Formula; Symmetry; Case; Method; Result; measured
Al1 Pd4 Tm1; I4/mmm, tetragonal; -; r2SCAN; energy of formation -1.0 eV/atom; -
Li2 N5 Ti4; P-3m1, trigonal; -; r2SCAN; volume 9 Å³/atom; -
Ca2PdCu2Zn4; C2/m; -; PET-OMAD, Reuss's bound at 300 K (on a structure that the potential relaxed and DFT didn't); Reuss bulk modulus at 300 K by a learned potential 74 GPa; -
Hg1 N2 Te2 Th2; P4_2/nmc, tetragonal; -; HSE06; calculated band gap 1.0 eV; -
B1 Be1 Bi1 H2 O5; P1, triclinic; -; r2SCAN; energy of formation -1.9 eV/atom; -
SrPtN; I4/mmm; -; r2SCAN; net moment 0.0 μB/atom; -
Be4 Cu3 Pt1; Im-3m, cubic; -; r2SCAN; "density 8.63 g/cm³; energy above competing phases 53 meV/atom; cohesive energy 4.34 eV/atom; states at Fermi level 0.28 per eV per atom"; -
Bi(BF4)F2; Cm; -; r2SCAN, of the electrons alone, at long wavelengths; "birefringence 0.091; refractive index 1.556"; -
I2 Sb1 Y2; P-3m1, trigonal; -; r2SCAN+rVV10; "width of the clear window above the lowest plasmon 0.22 eV; width of the hyperbolic range of photon energy 0.97 eV; chroma C* 13; lightness L* 56; redness a* 2; yellowness b* 13"; -
I3 Mg1 Rb1; P6_3/mmc, hexagonal; -; G0W0@r2SCAN (with r2SCAN's spin-orbit coupling added); "calculated least direct gap by G0W0 with spin-orbit coupling 5.26 eV; calculated excess of the least direct gap over the band gap by G0W0 with spin-orbit coupling 0.15 eV"; -
Cs1 O3 Ta1; R3m, rhombohedral; -; r2SCAN+rVV10; "density 8.32 g/cm³; cohesive energy 6.26 eV/atom"; -
Cs1 Hg1 P1; Cmcm, orthorhombic; -; r2SCAN+rVV10; "density 5.61 g/cm³; energy above competing phases 82 meV/atom; cohesive energy 2.07 eV/atom"; -
Ga1 Ni2 Sc1; Fm-3m, cubic; -; PBEsol; "density 7.29 g/cm³; states at Fermi level 0.59 per eV per atom"; -
C1 Nb1 Tl1 Zr1; P6_3mc, hexagonal; -; r2SCAN; "density 9.69 g/cm³; cohesive energy 6.02 eV/atom; states at Fermi level 0.296 per eV per atom"; -
Sc1 Si1 Te3; R-3, rhombohedral; -; r2SCAN+D4; energy of formation -0.8 eV/atom; -
Sc3FeC4; Immm; -; a learned potential, harmonic, on a structure that the potential relaxed and DFT didn't; "lowest optical phonon at Γ (negative if imaginary) by a learned potential 224 cm⁻¹; highest phonon at Γ without the LO shift by a learned potential 1061 cm⁻¹; lowest phonon among the waves that double the cell (negative if imaginary) by a learned potential 97 cm⁻¹; most imaginary phonon (negative, or 0 if there is none) by a learned potential 0 cm⁻¹; top of the phonon spectrum by a learned potential 1061 cm⁻¹; mean phonon frequency by a learned potential 428 cm⁻¹"; -
Cs3PtGe4; P42/mcm; -; r2SCAN+rVV10; "density 4.72 g/cm³; energy above competing phases 177 meV/atom; cohesive energy 3.28 eV/atom; states at Fermi level 0.35 per eV per atom"; -
Cs2 F6 In1 Tl1; Fm-3m, cubic; -; r2SCAN; "electronic permittivity 2.52; lowest optical vibration at Γ -47 cm⁻¹; highest vibration at Γ, with the longitudinal shift 498 cm⁻¹"; -
Ca1 O8 Re2; P4/nnc, tetragonal; -; HSE06, on the structure from r2SCAN; electronic permittivity in HSE06 2.56; -
Tl2Ba3I8; C2; -; DD-r2SCANH with spin-orbit coupling; excess of the least direct gap over the band gap by DD-r2SCANH 0.14 eV; -
Sr2MgSi; P4/nmm; -; r2SCAN; volume 33 Å³/atom; -
Cl1 Cr1 Mn1 Te2; R3m, rhombohedral; -; r2SCAN+rVV10; calculated least direct gap 1.07 eV; -
Pb1 Se1; Cmcm, orthorhombic; -; r2SCAN, of the electrons alone, at long wavelengths; "refractive index 3.776; birefringence 1.005"; Pb1 Se1 (Fm-3m): refractive index 4.65 (at 1240 nm)
Ag1 As1 Mo1 O6; Pbca, orthorhombic; -; r2SCAN with independent particles and HSE06's gap, at 589 nm; "birefringence at 589 nm, if that lies below the direct gap 0.194; refractive index at 589 nm, if that lies below the direct gap 2.19"; -
Tl4V2O6(OH)2·H2O; C2; -; r2SCAN+rVV10; calculated band gap 2.9 eV; -
Cd1 F4 Pb1; P4/mmm, tetragonal; -; r2SCAN; "density 7.30 g/cm³; energy above competing phases 21 meV/atom; cohesive energy 3.74 eV/atom"; -
Ge3 Na2 P3; C2/m, monoclinic; -; Boltzmann equation in r2SCAN; mean lattice thermal conductivity at 300 K by the Boltzmann equation in r2SCAN 1.62 W/(m K); -
I1 O3 Rb1; R3m, rhombohedral; -; r2SCAN; "electronic permittivity 3.31; lowest optical vibration at Γ 78 cm⁻¹; highest vibration at Γ, with the longitudinal shift 807 cm⁻¹; mean frequency of the polar vibrations 95 cm⁻¹"; -
RhIrAl2; P4/mmm; -; r2SCAN; "density 10.89 g/cm³; energy above competing phases 0 meV/atom; states at Fermi level 0.30 per eV per atom"; -
Al1 Pt4 Zn3; I4/mmm, tetragonal; -; r2SCAN; volume 14 Å³/atom; -
TiBe2B2; P-3m1; -; r2SCAN; net moment 0.0 μB/atom; -
K1 Li1 O1; Cmce, orthorhombic; temperature: 300; Boltzmann equation in PET-MAD, on a structure that the potential relaxed and DFT didn't; "share of the lattice thermal conductivity that is tunnelling between modes at 300 K by the Boltzmann equation in a learned potential 22 %; share of the heat-carrying phonons' scattering that is by four-phonon collisions at 300 K by the Boltzmann equation in a learned potential 21 %; free path beyond which half of the heat is carried at 300 K by the Boltzmann equation in a learned potential 2.2 nm"; -